* amorphous InGaZnO4 generated with a cooling rate of 270 K/ps, Ga atom (bonded to 4 O; to 5 O without the defect; 2.31 Å from the defect) at an O vacancy holding one H (charge -1; as H on metal; the missing O was bonded to 1 In, 1 Ga and 1 Zn; nearest metals Zn at 1.6 Å, In at 2.0 Å, Ga at 2.5 Å, Zn at 3.1 Å and Zn at 3.5 Å): HSE06 on r2SCAN geometries (remark: such values missed their lab check; a learned potential made the glass; it may ionize in a larger cell; metals trap two of the electrons, and in HSE06 such forms are almost never as stable as charge +1; includes a lasting rearrangement of the glass) quadrupole coupling C_Q of ⁷¹Ga 26.7 MHz